Calculated properties

Ga4AlP4As(100) (I-4m2, #119) (7.8 Å film) was studied in HSE12, where its computed smallest valence-to-conduction band gap at the same k-point equals 2.615 eV.
Within vdW-DF-cx, a Cr dopant on a vanadium site (Cr_V) in tetragonal scheelite bismuth vanadium tetraoxide (I41/a, #88) (1 in 4) (remark: doubtful: it includes the strain energy of another functional's geometry) is found to have a substitution energy E_sub of 2.44 eV.
Bi substituting for Si (site 3 of 6) in Sn3GeSi6 (Cm) (1 in 18) was studied in DFT-LDA (remark: doubtful: it includes the strain energy of another functional's geometry), where its substitution energy E_sub equals 0.57 eV.
Within MACE-MPA-0 (machine-learned potential), a neutral Ag monovacancy (VAg) (site 2 of 4) in Au4Ag7Sb (C2/m, #12) (36-atom cell, from the pure elements) is found to have a formation energy of 0.58 eV.
Within r2SCAN meta-GGA, MnFe2Pt(100) (I4/mmm, #139) (7.2 Å film) (remark: not the ground state) is found to have a magnetization M of 2.61 μ_B/atom.
S substituting for Cl (site 2 of 2) in RbCl (R3m) (25% S) was studied in HSE06 hybrid DFT (remark: doubtful: differences from other cells or methods may come from unequal k-meshes, smearings or other settings), where its largest atomic spin magnetic moment equals 0.589 μB.
Within DFT (PBEsol), a (010) film of Ru3Ga2Al (about 13 Å thick ({110} on the underlying cubic axes), with Si for the outermost Ga) is found to have a mean density of states in a window of roughly ±0.2 eV centred on E_F of 0.778 states/eV per atom.
Within r2SCAN meta-GGA, a neutral As monovacancy (VAs) in Sc8SiAs3Te4 (R-3m, #166) (32-atom cell, from the pure elements) is found to have a formation energy of 4.34 eV.
A neutral Al-on-Fe antisite in La2FeAlO6 (R-3) (40-atom cell, from the pure elements) was studied in r2SCAN meta-GGA (remark: not the ground state), where its formation energy equals -4.26 eV.
Within MS2, a Sb dopant on an As site (SbAs) (8-fold site) in RbZn4As3 (P4/mmm, #123) (1 in 12) is found to have a computed energy of the lowest unoccupied state relative to the highest occupied state of 0.000 eV.
BaHOBr(010) (Pnma, #62) (4.3 Å film) was studied in HSEsol+SOC, where its computed smallest valence-to-conduction band gap at the same k-point equals 5.394 eV.
Within DFT (PBEsol), a Mo dopant on a Ta site (MoTa) (site 1 of 2) in Ta3Nb5N8 (P-6m2, #187) (16.7% Mo) is found to have a mean density of states in a window of roughly ±0.4 eV centred on E_F of 0.233 states/eV per atom.
Within r2SCAN+SOC, a Si dopant on a Ge site (SiGe) in SrAuCuGe2 (I-4m2, #119) (1 in 10) (remark: doubtful: it includes the strain energy of another functional's geometry) is found to have a substitution energy E_sub of -0.06 eV.
ScZrZn3 (Cmcm, #63) was studied in DFT (PBEsol), where its bulk modulus B equals 98 GPa.
Within DFT-LDA, Cr3CAs (Cmcm, #63) (remark: not the ground state) is found to have a mean density of states in a window of roughly ±0.4 eV centred on E_F of 1.085 states/eV per atom, a spin polarization near the Fermi level of -0.08 % and a largest atomic spin magnetic moment of 0.031 μB.
Within PBEsol+DMFT, Fe2NiGa (I4/mmm, #139) is found to have a largest long-lived d-shell local moment in the paramagnetic state of 1.747 μB and a largest instantaneous d-shell magnetic moment of 2.304 μB.
A neutral Ni vacancy in Mg2Ni3B (R-3m) (24-atom cell) was studied in DFT (PBEsol), where its mean density of states in a window of roughly ±0.4 eV centred on E_F equals 0.524 states/eV per atom.
Within HSE06 hybrid DFT, an I dopant on a Te site (ITe) in Pt2Te (P63/mmc, #194) (1 in 8) is found to have a substitution energy E_sub of 1.46 eV.
Within r2SCAN meta-GGA, SrMgLaIn(110) (P4mm, #99) (11.1 Å film) is found to have a ⟨d_NN⟩ of 3.341 Å, a distance between the top and bottom atomic planes of the slab of 9.234 Å and a shortest nearest-neighbor distance of 3.234 Å.
Within HSE06 hybrid DFT, the (010) surface of La2WMoC3 (Cm) (6.8 Å film) is found to have a mean density of states in a window of roughly ±0.2 eV centred on E_F of 0.450 states/eV per atom.
Neutral interstitial H (H_i) in vacancy-ordered double perovskite rubidium hexachlorozirconate (Fm-3m, #225) (36-atom cell) was studied in HSE06 hybrid DFT, where its computed largest gap near E_F equals 4.176 eV, its net spin magnetization integrated over the cell equals 1 μB and its largest atomic spin magnetic moment equals 0.424 μB.
InAl5SbAs5 (Pm) was studied in PET-MAD-S 1.6 (machine-learned potential), where its longitudinal sound velocity v_l (polycrystalline) equals 5.080 km s⁻¹, its v_t (polycrystal) equals 2.874 km s⁻¹ and its Debye temperature (elastic) equals 326.2 K.
A neutral U-on-W antisite in UWB4 (Cmmm) (24-atom cell) was studied in rVV10 (remark: doubtful), where its net spin magnetization integrated over the cell equals 2.386 μB.
Within r2SCAN meta-GGA, a Mn dopant on a Hf site (Mn_Hf) in Hf3VC4 (Pm-3m, #221) (1 in 12) is found to have a substitution energy E_sub of 2.88 eV.